Task: estimate the ωB97M-V//r2SCAN+rVV10 result for the reaction O-H* + SiMe3(NMe2) → O-SiMe3* + HNMe2 (first ligand exchange) on GaN(0001), with OH on three in four of the top Ga atoms and H2O on the rest (1.05 nm² cell) (remark: r2SCAN+rVV10 missed its lab check on barriers; a lower path may exist; the polar slab has an unscreened field).
Answer: E_a (relative to the adsorbed state) 1.28 eV, relative energy of the transition state (zero = separated reactants) 0.63 eV, reverse barrier from the adsorbed products 1.60 eV and E_a,overall incl. desorption (largest energy increase from any state to a later one) 1.28 eV

Task: estimate the r2SCAN+rVV10 result for the reaction BuSH → SBu* + H* (by S-H scission, opening one of the surface's Si-O bonds; BuSH = butanethiol) on noncrystalline SiO₂ with a surface Si-CH₃ concentration of 4.1 per nm² (1.45 nm² cell) (remark: this method missed its lab check on barriers; may include the release of crowding strain; one patch of a glass that a learned potential made; the slab may have a lower form).
Answer: activation energy E_a referenced to the adsorbed state 1.23 eV and ΔE_TS (vs. separated reactants) 0.66 eV

Q: What does optB88-vdW//r2SCAN+rVV10 give for the reaction Ru(tmm)(CO)3 → C7H5O3Ru* + H* (by C-H scission; Ru(tmm)(CO)3 = tricarbonyl(trimethylenemethane)ruthenium) on clean Pt(111) (1.07 nm² cell) (remark: r2SCAN+rVV10 missed its lab check on barriers; its electronic state is in doubt; the adsorbed molecule has a nearly broken bond)?
A: The activation energy E_a referenced to the adsorbed state is 1.14 eV.

Task: estimate the RPBE//r2SCAN+rVV10 result for the reaction O-H* + ZrCl4 → O-ZrCl3* + HCl (first ligand exchange) on hydroxylated α-Al2O3(0001), with 15.3 bridging OH per nm² (1.37 nm² cell) (remark: r2SCAN+rVV10 missed its lab check on barriers).
Answer: E_a (relative to the adsorbed state) 1.06 eV and relative energy of the transition state (zero = separated reactants) 0.43 eV

Task: estimate the RPBE//r2SCAN+rVV10 result for the reaction C2H3O2* → C2H3O* + O* at a full inhibitor layer of acetic acid (bound by AcOH → C2H3O2* + ½ H2; 7.6 per nm²) on bare Ru(0001) (1.57 nm² cell) (remark: r2SCAN+rVV10 missed its lab check on layers' densities and losses; other bonds change too).
Answer: activation barrier 3.20 eV

Q: What does RPBE//r2SCAN+rVV10 give for the reaction Si3H8(g) + H* → SiH3* + Si2H6(g) (exchange with a surface group; the molecule's Si atom gives one of its own H atoms to the leaving group, and takes the surface's) at a surface Si atom on H-terminated Si(001)-(2×1) with one subsurface P atom directly below the reaction site (2.36 nm² cell) (remark: not checked against measurements; its electronic state is in doubt; other bonds change too)?
A: The E_a (relative to the adsorbed state) is 1.39 eV, the relative energy of the transition state (zero = separated reactants) is 1.87 eV, the reverse barrier from the adsorbed products is 1.62 eV and the E_a,overall incl. desorption (largest energy increase from any state to a later one) is 1.87 eV.

Q: What does RPBE//r2SCAN+rVV10 give for the reaction Cl* + H* → HCl(g) (recombinative desorption) at the two atoms of one dimer (Si-Cl and Si-H) on otherwise H-terminated Si₀.₇₅Ge₀.₂₅(001)-(2×1), coherently strained to Si (−1.0% strain) (2.36 nm² cell) (remark: r2SCAN+rVV10 missed its lab check on barriers; one random arrangement of the alloy; the saddle may be that of another motion)?
A: The activation energy is 2.49 eV, the reverse barrier from the adsorbed products is -0.01 eV and the E_a,overall incl. desorption (largest energy increase from any state to a later one) is 2.50 eV.

Q: What does RPBE//r2SCAN+rVV10 give for the reaction I* + H* → HI(g) (recombinative desorption) at two neighbouring top atoms (Si-I and Si-H) on otherwise hydrogen-covered silicon (111) surface (1.15 nm² cell) (remark: r2SCAN+rVV10 missed its lab check on barriers; no saddle was found)?
A: The activation energy is 2.79 eV.

Q: What does rev-vdW-DF2//r2SCAN+rVV10 give for the reaction C5HF6O2* + H2 → Hhfac + H* at a full inhibitor layer of hexafluoroacetylacetone (enol) (bound by Hhfac + NH2* → C5HO2F6* + NH3; 1.7 per nm²) on a-Si₃N₄ with 4.3 NH₂/nm² and 4.3 NH/nm² (1.16 nm² cell) (remark: r2SCAN+rVV10 missed its lab check on layers' densities and losses; its edge-sharing tetrahedra may be unusually reactive; one patch of a glass that a learned potential made; the slab has a lower form)?
A: The activation energy E_a referenced to the adsorbed state is 1.93 eV, the ΔE_TS (vs. separated reactants) is 1.87 eV, the ΔE, separated reactants → adsorbed products is 0.47 eV, the reaction energy to the fully separated products, referenced to the separated reactants is 1.06 eV and the product desorption energy is 0.59 eV.

Q: What does HSE06-D3(BJ)//r2SCAN+rVV10 with a ωB97M-V cluster correction give for the etch step F2(g) → F (on its neighbour Si and a further Si) + F (on its neighbour Si), with the surface's Si-Si parted (the first reaction of F2 near the Ge-Si dimer bond of (*Si)2(*SiF)GeF) on Si0.5Ge0.5(100)-(2×1), with one F on each dimer atom (at a site where one Ge atom starts bonded to F at 1.74, Si at 2.40, Si at 2.41, Si at 2.46 Å, 1.22 nm² cell) (remark: r2SCAN+rVV10 missed its lab check on barriers; another bond may react more easily; one random arrangement of the alloy; the saddle may be that of another motion)?
A: The activation energy E_a, referenced to the adsorbed state is 0.08 eV, the apparent activation barrier relative to the separated reactants is 0.03 eV, the reverse barrier is 6.46 eV and the highest overall barrier between any state and a later state on the energy profile is 0.08 eV.

Q: What does r2SCAN+rVV10 give for the ligand transfer F* + HBr → Br* + HF, which hands Br to a top Ga atom (originally bonded to 3 F and 2 O) on fluorinated β-Ga₂O₃(010), θ(F) = 11.6 nm⁻² (1.37 nm² cell) (remark: this method missed its lab check on barriers; the barrier may be largely the molecule's release from another site; the surface is metastable, as it has a lower form)?
A: The activation energy E_a, referenced to the adsorbed state is 0.12 eV, the apparent activation barrier relative to the separated reactants is -0.62 eV, the reverse barrier from the adsorbed products is 1.04 eV and the E_a,overall (largest rise from any state to a later one, incl. desorption) is 1.07 eV.

Q: What does HSE06-D3(BJ)//r2SCAN+rVV10 give for the reaction SiHCl3(g) → SiHCl2* + Cl* (dissociative adsorption) at the two atoms of one dimer (bare Si and bare Si) on hydrogen-covered Si(001)-(2×1) surface, apart from the reaction site, with one arsenic atom in the nearest equivalent top-layer site that has no bond to the reaction site (no H on As, 2.36 nm² cell) (remark: r2SCAN+rVV10 missed its lab check on barriers)?
A: The E_a (relative to the adsorbed state) is 0.14 eV, the relative energy of the transition state (zero = separated reactants) is -0.40 eV, the reverse barrier is 2.26 eV and the energetic span δE, max(E_j − E_i) with state j after state i is 0.14 eV.

Task: estimate the r2SCAN+rVV10 result for the reaction Mo(cht)(CO)3 → Mo(cht)(CO)2* + CO* (Mo(cht)(CO)3 = tricarbonyl(cycloheptatriene)molybdenum) at a full inhibitor layer of butylphosphonic acid (bound by BuPO3H2 → PC4H10O3* + ½ H2; 5.6 per nm²), less one molecule per cell, on bare TiN(100) (1.78 nm² cell) (remark: not checked against measurements; a surface atom is drawn up, over an unknown barrier; from a constrained structure, not a true saddle; its electronic state is in doubt).
Answer: activation energy E_a referenced to the adsorbed state 8.25 eV

Q: What does ωB97M-V//r2SCAN+rVV10 give for the reaction Hf(NMe2)4 → Hf(NMe2)3* + NMe2* (dissociative adsorption) on bare monoclinic HfO2(-111) (1.31 nm² cell) (remark: r2SCAN+rVV10 missed its lab check on barriers; a higher saddle may lie on the way; other bonds change too; the saddle covers only a later part of the step)?
A: The E_a (relative to the adsorbed state) is 1.15 eV, the relative energy of the transition state (zero = separated reactants) is -3.10 eV and the reverse barrier is 0.27 eV.

Q: What does r2SCAN+rVV10 give for the reaction Ti-O + H2 → Ti-H + H-O of one molecule with one Ti-O bond in a-TiO₂ (at one 1.87 Å bond picked for a low transition state, with the attacked Ti bonded to 5 O, and the leaving O to 3 Ti at angles of 101° and 124° to the bond) (remark: barely checked against measurements; a learned potential made the glass; other bonds change too; probably about 0.2 eV too low, to judge by coupled cluster on molecules; the search is unsure in glasses with a metal; reducing the cations instead may be far more favourable; includes the molecule's move from another atom, where it may react more easily; the attacked bond doesn't fully break)?
A: The barrier height from the molecule's lowest-energy configuration adjacent to the bond is 0.44 eV.

Q: What does ωB97M-V//r2SCAN+rVV10 with a CCSD(T) cluster correction give for the reaction Cl* + H* → HCl(g) (recombinative desorption; both atoms leave one Ge atom) with both atoms from the first of two neighbouring top atoms that aren't dimerised (GeH-Cl and GeH-H) on otherwise H-terminated Ge(001)-2×1 with −3.0% in-plane strain (2.41 nm² cell) (remark: r2SCAN+rVV10 missed its lab check on barriers)?
A: The activation energy is 2.12 eV and the reverse barrier from the adsorbed products is 0.77 eV.